Computed values

When Sn at the metal/ceramic-type coincidence boundary joining Ir(111) to the Si-terminated (111) face of 3C-SiC (1 solute per 0.77 nm², 4:3 surface unit cell match, twist angle 30°, SiC strain 1.9% and 1.9%) is calculated with r2SCAN (remark: not checked against measurements; an idealized interface, with no sites tried inside the SiC; the conductor would break within itself first), the surface segregation energy, substitutional solute in bulk Ir to the Ir fracture surface, negative if bound is -2.03 eV.